DFT results

r²SCAN gives a film with its surfaces parallel to the (11-20) planes of Sn2MgAs2 (about 8 Å thick, orientation given in the ordered crystal's axes, with germanium in place of the outermost tin) a computed bandgap of 0.2 eV. mBEEF predicts that MoWTa2P4 in P-6m2 has a computed bandgap of 0.0 eV. HSE predicts that K2MgGeS4 in C2 has a computed bandgap of 4.1 eV. GW (G0W0@PBEsol) predicts that hexagonal LaH3O3(0001) in P63/m (3.8 Å thick) (remark: doubtful) has a computed bandgap of 7.3 eV. HSEsol+SOC predicts that a (11-20) film of MgCuAs (about 8 Å thick (on the ordered crystal's own axes), with Zn for the outermost Mg) has a computed bandgap of 0.5 eV. HSEsol gives Al5Cu2(110) in I4/mmm (9.9 Å thick) a computed bandgap of 0.0 eV. HSE predicts that W2AlGaSe8 in Cm has a computed bandgap of 0.0 eV. LDA predicts that Mg2Cu4SiGeSe7S in Pm has a computed bandgap of 0.5 eV.